## In3NAs2 (I-4m2), (100) surface, 6.1 Å film
PBE results
remark: doubtful: it includes the strain energy of another functional's geometry
surface energy σ: 0.6 J m-2

## ordered Ga₀.₂₅Al₀.₇₅N (P4̄3m), Si substituting for Al (Si_Al), 1/12 substitution
PBEsol results
lattice constant a: 4.396 Å
⟨dNN⟩ (dopant site, 4-fold coordination): 1.782 Å
atomic volume change ΔΩ/Ω0: -0.710 %

## CdSnO3 (R32), Bi substituting for Sn, 1 in 6
HSE06 results
remark: doubtful: the moment doesn't fit the electron count, so bands are partly filled on this k-mesh
net μ_spin per cell: 0.778 μB
largest single-site spin moment (m_max): 0.139 μB

## ZrHf₅N₆ (C2/m)
PBE results
lattice constant a: 16.71 Å
unit-cell parameter b: 3.211 Å
c-axis lattice parameter: 5.568 Å
ρ: 12.59 g/cc
mean nearest-neighbour (NN) spacing: 2.257 Å
lattice angle β of the conventional cell: 109.4 deg

## Janus PtSSe (P3m1), 2D form, 1 ML
rev-vdW-DF2 results
calculated E_gap: 1.5 eV

## Al8As7Bi (Pmm2), Si substituting for Al (site 4 of 6), 1 in 16
PBEsol results
remark: doubtful
substitutional energy: 1.6 eV

## GaAlO₃ (P1̄), Pb substituting for Al (Pb_Al), 1/6 substitution
PBE+D3(BJ) results
net μ_spin per cell: 0.925 μB
largest single-site spin moment (m_max): 0.221 μB

## GeIn₂Te₄, neutral In-site vacancy (V_In) in a sheet, periodic cell with 28 atoms
LDA results
mean density of states in a window of roughly ±0.4 eV centred on EF: 0.443 states/eV per atom